Calculated properties

r2SCAN+U with independent particles and r2SCAN+U's gap, where absorption reaches 1 per μm gives AlCr12Rh7O48 in R3 (remark: by direct transitions alone, 0.03 eV above the indirect gap) a photon energy at which absorption reaches 1 per μm of 1.17 eV.
r2SCAN with independent particles and HSE06's gap, where absorption reaches 1 per μm gives Y₄Si₃H₄Br₄F₁₀ in P1̄, no. 2 (remark: by direct transitions alone, 0.02 eV above the indirect gap) a photon energy at which absorption reaches 1 per μm of 3.19 eV.
r2SCAN+rVV10 with independent particles and HSE06's gap, where absorption reaches 1 per μm gives Li₂Mg₄InGa₃Al₂Te₁₀ in P2, no. 3 (gap: HSE06, wavelength: 589, thickness: 500) (remark: 0.53 eV above the gap) a photon energy at which absorption reaches 1 per μm of 1.25 eV.
r2SCAN+rVV10 with independent particles and HSE06's gap, where absorption reaches 1 per μm predicts that TlInO₂ in R3̄m, no. 166 (remark: by direct transitions alone, 0.77 eV above the indirect gap) has a photon energy at which absorption reaches 1 per μm of 2.11 eV.
r2SCAN+rVV10 with independent particles and HSE06's gap, where absorption reaches 1 per μm gives MgTeBr in P2/m (remark: by direct transitions alone, 1.65 eV above the indirect gap) a photon energy at which absorption reaches 1 per μm of 2.70 eV.
r2SCAN with independent particles and HSE06's gap, where absorption reaches 1 per μm gives CaHf₂O₅ in P2₁/c, no. 14 (remark: 0.48 eV above the gap) a photon energy at which absorption reaches 1 per μm of 5.88 eV.
r2SCAN+U with independent particles and HSE06's gap, where absorption reaches 1 per μm gives rhombohedral CuFeO₂ (gap: HSE06, wavelength: 589, thickness: 30) (remark: by direct transitions alone, 0.20 eV above the indirect gap) a photon energy at which absorption reaches 1 per μm of 1.89 eV.
r2SCAN+rVV10 with independent particles and HSE06's gap, where absorption reaches 1 per μm predicts that Zn₂SnS₂Cl₄ in P4̄m2, no. 115 (remark: by direct transitions alone, 0.26 eV above the indirect gap) has a photon energy at which absorption reaches 1 per μm of 2.99 eV.
r2SCAN with independent particles and HSE06's gap, where absorption reaches 1 per μm predicts that YSiHBrF₃ in P2/m, no. 10 has a photon energy at which absorption reaches 1 per μm of 3.20 eV.
r2SCAN with independent particles and HSE06's gap, where absorption reaches 1 per μm predicts that Ca₂AuO₃ in C2/m, no. 12 (remark: by direct transitions alone, 0.10 eV above the indirect gap) has a photon energy at which absorption reaches 1 per μm of 2.36 eV.
r2SCAN+U with independent particles and r2SCAN+U's gap, where absorption reaches 1 per μm gives LaTi₇O₁₂ in P1, no. 1 (gap: own, wavelength: 589, thickness: 30) (remark: by direct transitions alone, 0.12 eV above the indirect gap) a photon energy at which absorption reaches 1 per μm of 0.86 eV.
r2SCAN+rVV10 with independent particles and HSE06's gap, where absorption reaches 1 per μm predicts that Cd₁₇Ge₂Te₁₇ in Pmm2, no. 25 (gap: HSE06, wavelength: 589, thickness: 500) has a photon energy at which absorption reaches 1 per μm of 1.13 eV.
r2SCAN with independent particles and r2SCANh's gap, where absorption reaches 1 per μm predicts that LaScNb₆O₁₂ in P3̄1m, no. 162 (gap: own, wavelength: 1550, thickness: 500) has a photon energy at which absorption reaches 1 per μm of 1.92 eV.
r2SCAN with independent particles and HSE06's gap, where absorption reaches 1 per μm predicts that Ca2Hf5O12 in P-1 (remark: by direct transitions alone, 0.30 eV above the indirect gap) has a photon energy at which absorption reaches 1 per μm of 6.29 eV.
r2SCAN+rVV10 with independent particles and HSE06's gap, where absorption reaches 1 per μm gives Mg₂Zn₅Al₂O₁₄H₁₄Br₄Cl₂F₄ in P1, no. 1 (remark: 0.44 eV above the gap) a photon energy at which absorption reaches 1 per μm of 3.77 eV.
r2SCAN with independent particles and G0W0's gap, where absorption reaches 1 per μm gives Sn₂₃O₄₄ in P2/m, no. 10 (gap: G0W0, wavelength: 589, thickness: 500) (remark: by direct transitions alone, 1.91 eV above the indirect gap) a photon energy at which absorption reaches 1 per μm of 3.90 eV.